First-principles data

Q: What does DFT-r2SCAN give for 2H-zinc sulfide (initialized in the wurtzite phase) (remark: doubtful: it includes the strain energy of another functional's geometry)?
A: The heat of formation is -0.98 eV/atom.
Experiment gives ZnS (phase not stated) a formation enthalpy of -200.8 kJ/mol (298 K).

Q: What does rev-vdW-DF2 give for trigonal Ge2Sc2Te5 (P-3m1, #164) (ε_biax = +0.8% in the (10-10) plane)?
A: The theoretical lowest direct bandgap is 0.802 eV.

Q: What does DFT (LDA) give for 1T'-tantalum ditelluride?
A: The density of states within about 0.4 eV of the Fermi energy is 0.378 states/eV per atom.

Task: estimate the vdW-DF-cx result for orthorhombic GeO6Si2 (C222, #21) (fixed SnSi2O6 cell).
Answer: me* 0.58 m_e

Task: estimate the TPSS result for hexagonal InMnO3 (P6_3/mmc, #194) (ε_biax = -2.4% in the (0001) plane) (remark: not the ground state).
Answer: magnetic moment per atom 0.74 μB/atom

Task: estimate the AM05 result for LaScN2 (P4/mmm) (on the lattice of LaLuN2) (remark: doubtful: differences from other cells or methods may come from unequal k-meshes, smearings or other settings; without LO-TO splitting).
Answer: highest-frequency Γ mode without LO–TO splitting 458 cm⁻¹

Task: estimate the rigid-ion Morse (force field) result for ZnSiO3 (Cm) (+1% uniaxial strain along [001]).
Answer: E_strained − E_unstrained 0.386 meV atom⁻¹ and σ (uniaxial, tension positive) 1.241 GPa

Q: What does PET-MAD-S 1.6 (machine-learned potential) give for monoclinic AlGaIn4N6 (Cm, #8) (-1.2% axial strain in the [100] direction)?
A: The mean atomic volume is 13.7 Å^3/atom.

Q: What does PW91 give for trigonal As2CeIn2 (P-3m1, #164) (fixed Li2CeAs2 cell)?
A: The density of states within about 0.2 eV of the Fermi energy is 1.010 states/eV per atom.

Task: estimate the BLYP result for trigonal N3NbRuTi (P3m1, #156) (remark: doubtful: it includes the strain energy of another functional's geometry).
Answer: heat of formation -0.82 eV/atom

Q: What does DFT-PBEsol give for CoAgNi (P3m1) (-1.5% uniaxial strain along [0001]) (remark: doubtful)?
A: The mean atomic volume is 12.6 Å^3/atom.

Task: estimate the HSE06@PBE result for trigonal S3TeW2 (P3m1, #156).
Answer: theoretical lowest direct bandgap 1.621 eV